Q: What does r2SCAN + Boltzmann transport give for orthorhombic Ca2Pt2Cd (Immm) (remark: this method missed its lab check)?
A: The electron-phonon resistivity at 673 K along [100] is 20.5 uOhm cm, the electron-phonon resistivity at 673 K along [010] is 24.0 uOhm cm, the ρ_ph along the c axis at 673 K is 32.6 uOhm cm and the phonon-limited electrical resistivity at 673 K, averaged over directions is 24.8 uOhm cm.